First-principles data

| formula | space group | method | average volume per atom [Å3/atom] |
|---|---|---|---|
| CaSnSeO₆ | No. 149 | r²SCAN | 13 |
| Nb₈Sn | No. 139 | r²SCAN | 18 |
| BaCuSbTe₃ | No. 11 | SevenNet-0 (machine-learned potential) | 34 |
| CoPt2Cu2 | R3m | PBEsol | 13 |